[r2SCAN meta-GGA] CoIr7Ru4 (space group C2, #5): d_min(Ru–first shell) = 2.650 Å, distance from Ru to its farthest first-shell neighbor = 2.756 Å